Simulation summary

[HSE06 ΔSCF on r2SCAN+rVV10 geometries] F-terminated monoclinic HfO2(001) (7.6 bridging F/nm²), O atom (bonded to C) of intact adsorbed CO, coverage = 0.95/nm2 (remark: its lab check passed, but had no case like this; one of several forms of this termination; the surface is metastable, as it has a lower form; less sure, as electrons probably drifted into a level that the hole pulls down): E_B(O 1s) (adsorbate-free surface E_vac = 0, calibrated to one experimental line) = 541.81 eV, O 1s binding energy shift relative to the substrate peak = 5.33 eV
[PBEsol ΔSCF on r2SCAN+rVV10 geometries] θ-TaN(0001), with a full layer of NH in the places of the next N, O atom (in ClMoO2; bonded to Mo; accepting 2 H bonds from N; one of 2 alike) of the adsorbed product of the step N-H* + MoO2Cl2 → N-MoO2Cl* + HCl, coverage = 1.12/nm2 (remark: its lab check passed, but had no case like this; an idealized termination; the program warned about the relaxation's electronic state; the slab is probably too thin, so it may be 0.4 eV off; the product may have lower forms): E_B(O 1s) (E_F = 0, calibrated to one experimental line) = 530.04 eV
[r2SCAN ΔSCF on r2SCAN+rVV10 geometries] Ir(111) (clean surface), O atom (bonded to H and C, and to Ir of the surface) of intact adsorbed tBuOH, coverage = 0.98/nm2 (remark: its lab check passed, but had no case like this): E_B(O 1s) (E_F = 0, calibrated to one experimental line) = 532.39 eV
[HSE06 ΔSCF on r2SCAN+rVV10 geometries] Al2O3(1-102) (α phase, hydroxylated, terminal OH: 4.1 nm⁻², bridging OH: 4.1 nm⁻²), surface O atom (bonded to 3 Al, and to Al of the adsorbate; 1.2 Å below the adsorbate-free surface's top heavy atom) beside reacted AlMe3 (split into C2H6Al (on Al and O) and CH3 (on Al)), coverage = 0.82/nm2 (remark: its lab check passed, but had no case like this; other products may be lower): E_B(O 1s) (adsorbate-free surface E_vac = 0, calibrated to one experimental line) = 536.07 eV, O 1s binding energy shift relative to the substrate peak = 0.31 eV